DFT results

1. ordered WSe0.5Te1.5 (space group #164): r²SCAN me* 0.53 m_0
2. Pb2F2ClBr (space group P4mm), +3% uniaxial strain along [100]: PBE relative permittivity εr (electronic contribution, averaged over directions) 4.797, polarization-averaged long-wavelength refractive index 2.190
3. MoSnS2Se2 (space group #187), +1% biaxial strain in the (0001) plane: rev-vdW-DF2 energy difference ΔE with respect to the unstrained lattice 2.454 meV atom⁻¹, half-trace of the in-plane stress tensor (compression negative) 1.915 GPa
4. WMoO6 (space group Pmma), +2% biaxial strain in the (100) plane: PBE volume per atom 15 Å³ per atom
5. GeBi2Te4 (space group #119): GFN1-xTB (tight binding) lowest ω_opt(Γ) (< 0 if imaginary) -188.6 cm-1
6. SnCu6Sb (space group #25): PBE cell parameter a 4.333 Å, unit cell dimension b 5.575 Å, c-axis lattice parameter 4.920 Å, ρ 8.688 g/cc, mean nearest-neighbor separation 2.652 Å, minimum first-shell distance around Cu 2.609 Å
7. fluorite CdF2 (space group #225), on the lattice of CaF2: r²SCAN lowest ω_opt(Γ) (< 0 if imaginary) 205.0 cm-1, relative permittivity εr (electronic contribution, averaged over directions) 2.646, polarization-averaged long-wavelength refractive index 1.627, ne − no 0.000 [measured: unstrained CdF2 (C1 (fluorite), Fm-3m): refractive index = 1.56 (at 589 nm); unstrained CdF2 (fluorite, Fm-3m): electronic permittivity = 2.4 (80 K)]
8. Ga4Al4P5As3 (space group #8): PET-OMat-S (machine-learned potential) formation energy from the elements -0.5 eV/atom
9. MoCr2RuN4 (space group #25), on the lattice of NbCr2MoN4: r²SCAN density of states within about 0.2 eV of the Fermi energy 0.619 states/eV per atom
10. Zn5HgSe2Te4 (space group #156): PBEsol calculated direct gap Eg,dir 0.289 eV
11. Mo2Nb (space group #139): LDA density of states within about 0.2 eV of the Fermi energy 0.489 states/eV per atom, average band velocity magnitude at EF 7.642 10⁵ m/s
12. ordered ZnS0.5Se0.5 (space group #31), +1.6% biaxial strain in the (010) plane: PET-OMAD-S (machine-learned potential) energy difference ΔE with respect to the unstrained lattice 4.029 meV atom⁻¹, half-trace of the in-plane stress tensor (compression negative) 1.911 GPa
13. AlB2-type HfB2, +3% uniaxial strain along [0001]: PBEsol calculated electronic band gap 0.0 eV [measured: unstrained HfB2 (P6/mmm): band gap = 0 eV (a metal, no gap)]
14. RuTiSi4 (space group R-3m): PBEsol volume per atom 15 Å³ per atom
15. Ir4YSrC4 (space group #22): rSCAN calculated electronic band gap 0.0 eV
16. HfNb2CN2 (space group P3m1), -2% biaxial strain in the (11-20) plane: PBE density of states within about 0.2 eV of the Fermi energy 0.397 states/eV per atom
17. Pb2SrBaO6 (space group #51), Pmma order with 33% unlike pairs: PBEsol volume per atom 15 Å³ per atom
18. GaB3P2Sb2 (space group R3m): PBE mh* (harmonic average over directions) 0.232 m_0
19. ordered Zr0.5Ti0.5Si (space group #26), +0.5% uniaxial strain along [001]: PBEsol volume per atom 16 Å³ per atom
20. MgS (space group #186): r2SCAN+D3(BJ)-ATM mh* (harmonic average over directions) 0.816 m_0
21. Al5InWO12 (space group P1): PBE maximum first-shell Al–neighbour separation r_max 2.139 Å
22. Pt2TiS2Se4, 2D form: SCAN (remark: doubtful) EA 4.9 eV
23. TaSi2C3 (space group #156), -0.8% biaxial strain in the (0001) plane: rSCAN calculated electronic band gap 0.0 eV
24. ordered HfS1.25Te0.75 (space group #6), +3% uniaxial strain along [010]: PBE+D3(BJ) cell parameter a 6.358 Å, unit cell dimension b 3.814 Å, c-axis lattice parameter 12.44 Å, ρ 6.933 g/cc, mean nearest-neighbor separation 2.611 Å, minimum first-shell distance around Hf 2.512 Å